First-principles data

At the scalar-relativistic ωB97M-V level, an isolated pair of neutral Ni and Hg atoms (lowest electronic state found, relative to the separate atoms) (remark: not checked against measurements) shows an interaction energy (2.4 Å apart) of -0.192 eV.